Computed values

crystal; functional; remark; ΔH_rxn at 298 K [kJ/mol]; ΔS_rxn at 298 K and 1 bar [J/(mol K)]
gas-phase reaction HfBr4 + H2O → HfBr3(OH) + HBr; PBE0-D3(BJ); not checked against measurements; 15.7; 22